Calculated properties

IrPt3 (P4/nmm); r2SCAN meta-GGA; computed energy band gap 0.0 eV
monoclinic ZrSc5P6 (No. 12), (010) slab, 16.7 Å thick film; DFT (PBEsol); computed energy band gap 0.0 eV